We ran PET-OMat-S (machine-learned potential) on SiSn [C2/m, #12] and found that its volume is 28 Å³ per atom.

When InGaNSb [Pm, #6] is calculated with PBE+D4, the formation energy is 0.1 eV per atom.

As measured, AlN (phase not stated) has a density of 3.26 g/cm³ (298 K, hexagonal). We ran PBEsol on layered hexagonal aluminium nitride and found that its density is 3.473 g/cm³, its mean distance to the nearest neighbour is 1.907 Å, its lattice constant a is 3.303 Å, its lattice constant c is 4.150 Å and its shortest distance from Al to another atom is 1.907 Å.

We ran PBE on Sc3InN4 [C2/m, #12] (-0.75% [001] uniaxial strain) and found that its hole mass (harmonic mean over directions) is 0.528 m_e, its energy relative to the unstrained cell is 0.704 meV/atom and its uniaxial stress, positive in tension is -2.538 GPa.

We ran PET-MAD-S 1.6 (machine-learned potential) on BaIn4Si3 [P4/mmm, #123] (+0.8% [100] uniaxial strain) and found that its energy relative to the unstrained cell is 0.062 meV/atom and its uniaxial stress, positive in tension is 0.162 GPa.

When ScAl2N3 [Cmc21, #36] is calculated with PBE, the lowest optical phonon at the zone centre (negative if imaginary) is 206.9 cm⁻¹, the mean electronic relative permittivity is 5.443 and the long-wavelength refractive index (mean over directions) is 2.333.

When VCr2AlO6 [R3, #146] (biaxially strained by +2% in the (0001) plane) is calculated with HSEsol (remark: not the ground state), the net magnetic moment is 0.8 μB per atom.

When Ba2Mn2Sb3Bi [I4mm, #107] (biaxially strained by -3% in the (001) plane) is calculated with PET-OMat-S (machine-learned potential), the volume is 30 Å³ per atom.